| Crystal | System | Functional | Remark | Result |
|---|---|---|---|---|
| HfO2 (amorphous, bare surface) | tetrakis(dimethylamido)hafnium adsorbed on a full inhibitor layer of butanethiol (bound by BuSH → C4H9S* + H*; 0.8 per nm²), 1.19 nm² supercell | ωB97M-V//r2SCAN+rVV10 | not checked against measurements; one patch of a glass that a learned potential made | adsorption energy for molecular (undissociated) adsorption, negative if favorable -3.61 eV |
| bare W(110) | HfCl4 adsorbed on a full inhibitor layer of imidazole (bound by imidazole → C3H3N2* + ½ H2; 6.1 per nm²), less one molecule per cell,, 1.48 nm² cell | r2SCAN+rVV10 | the inhibitors move aside, over an unknown barrier | minimum Cl(molecule)–H(inhibitor) distance 2.50 Å; minimum Hf(molecule)–N(inhibitor) distance 2.42 Å; minimum Hf(molecule)–C(inhibitor) distance 2.43 Å; elevation of the precursor's Hf above the highest non-hydrogen atom of the undisturbed layer 0.4 Å; Q_Bader(adsorbate) -0.29 e |
| hydroxylated monoclinic ZrO2(-111), with 4.5 bridging OH per nm², carrying the product of O-H* + Ru(cymene)(chd) → O-Ru(cymene)(chd·H)* | reaction Ru(cymene)(chd·H)* + H2 → RuH(cymene)(chd·H)* + H* (with that H on an atom that held the fragment), supercell area 1.33 nm², p_gas = 10 Pa | transition-state theory on rev-vdW-DF2//r2SCAN+rVV10 | not checked against measurements; a lower path may exist; the product can fall back, so it assumes a further step that takes 1 s; with estimated vibrations | log10 of the site-normalised net rate (s⁻¹) at 150 °C, parallel reactions not considered -12.3; log10 of the site-normalised net rate (s⁻¹) at 250 °C, parallel reactions not considered -12.0; log10 of the site-normalised net rate (s⁻¹) at 350 °C, parallel reactions not considered -11.8; log10 of the site-normalised net rate (s⁻¹) at 450 °C, parallel reactions not considered -11.6 |
| amorphous SiO2 with 4.1 OH per nm² | reaction O-[C3H9Si]* + SiH2I2 → O-SiH2I* + [C3H9Si]I at a full inhibitor layer of (dimethylamino)trimethylsilane (bound by SiMe3(NMe2) + H* → SiC3H9* + C2H7N; 2.8 per nm²), less one molecule per cell,, 1.45 nm² cell | rev-vdW-DF2//r2SCAN+rVV10 | not checked against measurements; one patch of a glass that a learned potential made; the slab has a lower form | ΔE_TS (vs. separated reactants) 1.81 eV; activation energy from the adsorbed state 2.29 eV; reaction energy from the separated reactants to the adsorbed products -0.06 eV; reaction energy including product desorption, relative to the separated reactants 0.14 eV |
| wurtzite-type CoO(0001) surface with a bridging OH coverage of 5.7 nm⁻² (model of the native oxide of Co) | reaction O-H* + Mo(NtBu)2(NMe2)2 → O-Mo(NtBu)2(NMe2)* + HNMe2 (Mo(NtBu)2(NMe2)2 = bis(tert-butylimido)bis(dimethylamido)molybdenum), supercell area 1.40 nm², p_gas = 10 Pa | transition-state theory on rev-vdW-DF2//r2SCAN+rVV10 | not checked against measurements; this method nearly closes the oxide's gap | Arrhenius-form activation energy for release of the gaseous product from the surface at 250 °C 0.66 eV; log10 k_des (k_des in s⁻¹) for the gaseous product at 250 °C 12.1 |
| amorphous Al2O3 with 7.2 OH per nm² | reaction O-H* + MoF6 → O-MoF5* + HF at a full inhibitor layer of ethanol (bound by EtOH + OH* → C2H5O* + H2O; 5.4 per nm²), less one molecule per cell,, 1.11 nm² cell | HSE06-D3(BJ)//r2SCAN+rVV10 | not checked against measurements; one patch of a glass that a learned potential made; the slab has a lower form | change in transition-state energy due to the inhibitor (inhibited − uninhibited, most favorable site on each) 1.38 eV |
| clean TiN(100) | tricarbonyl(trimethylenemethane)ruthenium adsorbed on a full inhibitor layer of diethyl disulfide (bound by Et2S2 → 2 C2H5S*; 2.8 per nm²), supercell area 1.78 nm², p_gas = 10 Pa | transition-state theory on r2SCAN+rVV10 | not checked against measurements; its electronic state is in doubt; with estimated vibrations | base-10 logarithm of the equilibrium fractional coverage of the intact adsorbate at 250 °C, without reactions -9.8 |
| clean Cu(111) surface | reaction HfCp2Me2 → Hf(C5H5)2Me* + Me* (HfCp2Me2 = bis(cyclopentadienyl)dimethylhafnium), supercell area 0.88 nm², p_gas = 10 Pa | transition-state theory on optB88-vdW//r2SCAN+rVV10 | r2SCAN+rVV10 missed its lab check on sticking probabilities; an approximate top, which may be no true saddle; an unconfirmed saddle; with estimated vibrations | log10 of the rate constant from the adsorbed state in s⁻¹ at 250 °C 4.1 |
| clean Mo(110) surface | reaction CoCp(CO)2 → Co(C5H5)(CO)* + CO* (CoCp(CO)2 = dicarbonyl(cyclopentadienyl)cobalt), 1.12 nm² supercell | r2SCAN+rVV10 | - | atoms-in-molecules (AIM) charge of the reacting Mo atom at the transition state 0.52 e; atoms-in-molecules (AIM) charge of the reacting Co atom at the transition state 0.40 e; atoms-in-molecules (AIM) charge of the reacting C atom at the transition state 0.13 e |
| clean c-TaN(100), distorted | reaction [C5H4N]* + HfCl4 → Cl* + [C5H4N]HfCl3* at a full inhibitor layer of pyridine (bound by pyridine → C5H4N* + ½ H2; 5.2 per nm²), 1.54 nm² supercell | optB88-vdW//r2SCAN+rVV10 | not checked against measurements; from a constrained structure, not a true saddle; its electronic state is in doubt; the ideal slab's distortion is peculiar to this cell; the reference layer relaxed to a lower form | activation energy from the adsorbed state 4.16 eV |
| clean Ru(0001) surface | tricarbonyl(trimethylenemethane)ruthenium adsorbed on a full inhibitor layer of FC6H4NH2 (bound by FC6H4NH2 → C6H5NF* + ½ H2; 2.5 per nm²), 1.57 nm² supercell | transition-state theory on r2SCAN+rVV10 | not checked against measurements; with estimated vibrations | Arrhenius E_des for intact molecular desorption at 250 °C 0.60 eV; log10 of the prefactor of molecular desorption in s⁻¹ at 250 °C 17.6; log10(k_des/s⁻¹) for molecular desorption at 150 °C 10.4; log10(k_des/s⁻¹) for molecular desorption at 250 °C 11.8; log10(k_des/s⁻¹) for molecular desorption at 350 °C 12.7 |
| amorphous WO3 with 4.1 OH per nm² (a model of tungsten's native oxide) | reaction O-H* + MoCl5 → O-MoCl4* + HCl at a full inhibitor layer of trimethoxy(propyl)silane (bound by Si(nPr)(OMe)3 + H* → SiC5H13O2* + CH4O; 2.0 per nm²), less one molecule per cell,, 1.46 nm² cell | r2SCAN+rVV10 | not checked against measurements; one patch of a glass that a learned potential made | reaction energy including product desorption, relative to the separated reactants -0.23 eV |
| Si0.5Ge0.5(100)-(2×1), with one H on each dimer atom | reaction Si-H* + SiH3Cl → Si-SiH3* + HCl, 1.22 nm² cell, gas at 10 Pa | transition-state theory on optB88-vdW//r2SCAN+rVV10 | r2SCAN+rVV10 missed its lab check on sticking probabilities; one random arrangement of the alloy; with estimated vibrations | log10 of the site-normalised net rate (s⁻¹) at 150 °C, parallel reactions not considered -15.3; log10 of the site-normalised net rate (s⁻¹) at 250 °C, parallel reactions not considered -12.0; log10 of the site-normalised net rate (s⁻¹) at 350 °C, parallel reactions not considered -9.8; log10 of the site-normalised net rate (s⁻¹) at 450 °C, parallel reactions not considered -8.2 |
| NH2/NH-terminated amorphous Si3N4 (4.3 NH2/nm², 4.3 NH/nm²) | reaction N-H* + HfCp(NMe2)3 → N-Hf(NMe2)3* + CpH (HfCp(NMe2)3 = (cyclopentadienyl)tris(dimethylamido)hafnium), 1.16 nm² supercell | HSE06-D3(BJ)//r2SCAN+rVV10 | r2SCAN+rVV10 missed its lab check on barriers; crowded by its periodic images; its edge-sharing tetrahedra may be unusually reactive; one patch of a glass that a learned potential made; the slab has a lower form | ΔE_TS (vs. separated reactants) 0.05 eV |
| amorphous MoO3 with 4.1 OH per nm² (a model of molybdenum's native oxide), carrying the product of O-H* + Ru(tmm)(CO)3 → O-Ru(CO)3(tmm·H)* | reaction Ru(CO)3(tmm·H)* + H2 → RuH(CO)3* + tmm·H2, 1.46 nm² supercell | HSE06-D3(BJ)//r2SCAN+rVV10 | not checked against measurements; one patch of a glass that a learned potential made | activation energy from the adsorbed state 1.35 eV; ΔE_TS (vs. separated reactants) 1.13 eV; reaction energy from the separated reactants to the adsorbed products -0.53 eV; reaction energy including product desorption, relative to the separated reactants 0.43 eV; desorption energy of the gaseous by-product 0.96 eV |